formula; case; method; remark; ²⁹Si Fermi contact term [MHz]; A_dip(²⁹Si) (A∥ = A_iso + 2A_dip) [MHz]
4H-SiC; Cl_C-C_Si associate, 4H polytype, charge +2, spin 1/2, on the hexagonal site of Si and the quasi-cubic site of C, about Cs symmetry, nucleus: Si with 4 C at 1.90 to 1.98 Å, 3.2 Å from the atom with the most spin; DD-PBE0 on HSE06 geometries; the isotropic part lacks core polarization; -119; -5.96